Calculated properties

r2SCAN+rVV10 gives VCrB4 (space group #51) (on the lattice of VWB4) a net magnetization of 0.4 μ_B/atom.